gaseous ZnCl
functional: ωB97M-V//PBE0-D3(BJ)
ground-state spin multiplicity: 2

gaseous Ni(NH2NH)Cp
functional: ωB97M-V//ωB97X-D3(BJ)
ground-state spin multiplicity: 1

gaseous MoHCl4⁻, anion of: tetrachlorohydridomolybdenum
functional: ωB97M-V//ωB97X-D3(BJ)
ground-state spin multiplicity: 3

gaseous CoBr(CO), name: bromo(carbonyl)cobalt
functional: ωB97M-V//ωB97X-D3(BJ)
ground-state spin multiplicity: 3

gaseous InCl(AsH3), name: (arsine)chloroindium
functional: ωB97M-V//ωB97X-D3(BJ)
ground-state spin multiplicity: 1

gaseous AlHMe⁻, anion of: hydrido(methyl)aluminium
functional: ωB97M-V//ωB97X-D3(BJ)
ground-state spin multiplicity: 1

gaseous Ru(CH2CHCH2)2(cod), cod: 1,5-cyclooctadiene
functional: ωB97M-V//PBE0-D3(BJ)
ground-state spin multiplicity: 1

gaseous Mo(CO)2(PMe3)⁺, cation of: dicarbonyl(trimethylphosphine)molybdenum
functional: ωB97M-V//ωB97X-D3(BJ)
ground-state spin multiplicity: 2